First-principles data

Within optPBE-vdW, La2C2N4ClF (No. 6) (remark: doubtful: the cell and its end members may not have kept one structure) is found to have an alloy formation enthalpy from the P21/m parent compounds LaCN2F and LaCN2Cl of 38.23 meV atom⁻¹.